Simulation summary

Within PBEsol, K2Na2SSe (No. 99) is found to have a bulk modulus K of 24 GPa.
Cu2Ti (No. 191) was studied in SevenNet-l3i5 (machine-learned potential), where its bulk modulus K equals 136 GPa.